Calculations on Sr₆AsN₂I₃ in C2/m with r2SCAN+rVV10 yield an effective electron mass at 13° to the [101̄] direction of 0.51 m_0, an effective electron mass at 6° to the [101] direction of 0.57 m_0 and an effective mass of electrons along the crystallographic b axis of 0.62 m_0.
Calculations on RbMnPS4 in I4/mcm with r2SCAN+rVV10 yield a m_n* parallel to the (001) plane of 2.4 m_0 and an electron effective mass along c of 0.75 m_0.
With r2SCAN+U+rVV10, we obtain for YInVCl₆ in P3̄1c a m_n* parallel to the (001) plane of 2.9 m_0 and an electron effective mass along c of 2.3 m_0.
Calculations on BaLaNiTe₃ in Cmcm with r2SCAN+rVV10 yield an electron mass parallel to the a-axis of 1.4 m_0, an effective mass of electrons along the crystallographic b axis of 1.7 m_0 and an electron effective mass along c of 1.9 m_0.
With DFT-r2SCAN, we obtain for clinohedrite (CaZnSiO₄·H₂O) an electron effective mass at 2° from c* of 0.46 m_0, a m_e* (2° from [100]) of 0.49 m_0 and an effective mass of electrons along the crystallographic b axis of 0.57 m_0.
Calculations on Y₅O₄(SeO₃)₂Br₃ in C2/m with DFT-r2SCAN yield an effective mass of electrons along the crystallographic b axis of 0.84 m_0, an electron effective mass at 3° from c* of 1.8 m_0 and a m_e* (3° from [100]) of 19 m_0.
With r2SCAN+rVV10, we obtain for Tl₂Tm₂PaS₆ in C2/m an effective mass of electrons along the crystallographic b axis of 1.5 m_0, an electron mass parallel to the a-axis of 1.7 m_0 and a conduction-band effective mass normal to the (001) plane of 2.4 m_0.
With r2SCAN+U, we obtain for Rb₃WF₆ in P4/mnc a m_n* parallel to the (001) plane of 0.51 m_0 and an electron effective mass along c of 0.53 m_0.
Calculations on Cs₄As₂O₅ in Cm with r2SCAN+rVV10 yield an effective electron mass at 5° to the [101] direction of 0.40 m_0, an effective mass of electrons along the crystallographic b axis of 1.5 m_0 and an effective electron mass at 11° to the [101̄] direction of 1.6 m_0.
With r2SCAN+rVV10, we obtain for Tl₂LaPuS₄ in P2/m a m_e* (2° from [100]) of 4.0 m_0, an effective mass of electrons along the crystallographic b axis of 9.9 m_0 and an electron effective mass at 2° from c* of 28 m_0.
Calculations on TlAuPaTe₃ in P2₁/m with r2SCAN+rVV10 yield an effective mass of electrons along the crystallographic b axis of 4.6 m_0, a m_e* (3° from [100]) of 5.8 m_0 and an electron effective mass at 3° from c* of 15 m_0.
Calculations on HgCdTe₂ in P3m1 with r2SCAN+rVV10 yield a m_n* parallel to the (001) plane of 0.032 m_0 and an electron effective mass along c of 0.043 m_0.
With r2SCAN+rVV10, we obtain for Sc(NO₃)₃·5H₂O in P1̄ an effective electron mass at 22° to the [101̄] direction of 44 m_0.
Calculations on Cs₂HfIBr₅ in I4mm with r2SCAN+rVV10 yield a m_n* parallel to the (001) plane of 2.1 m_0 and an electron effective mass along c of 1.0 m_0.
Calculations on Cs₃PrPm₂S₆ in C2/m with r2SCAN+rVV10 yield an electron mass parallel to the a-axis of 0.46 m_0, an effective mass of electrons along the crystallographic b axis of 0.47 m_0 and a conduction-band effective mass normal to the (001) plane of 0.60 m_0.
Calculations on V₃OF₁₁ in P1̄ with r2SCAN+U+rVV10 yield an electron effective mass along [11̄0] of 5.7 m_0.